Calculated properties

the aqueous Zr–O cleavage intermediate of Zr(OH)F₂-OZr(OH)₃ (cluster model for ZrO₂) with HCl as the attacking reagent (3 further explicit waters, etchant at 1 mol/L, its parts already together, a path on which the metal first binds the new group; at this point: with the bond whole and a new group other than water on the metal) was studied in B3LYP-D4/C-PCM, where its Zr–O distance to the leaving group equals 2.160 Å, its new Zr–Cl bond length equals 2.556 Å and its new bond–leaving group bond angle equals 88 degrees.
the fourth transition state in the aqueous cleavage of the Zr-O bond of Zr(OH)₃-OZr(OH)₃ (a cluster model of ZrO₂) by HF₂⁻ (no further explicit waters, etchant at 1 mol/L, a path on which the metal first binds the new group; at this point: Zr-O breaks) was studied in B3LYP-D4/C-PCM, where its Zr–O distance to the leaving group equals 3.087 Å and its abs(ν_imag) equals 125 1/cm.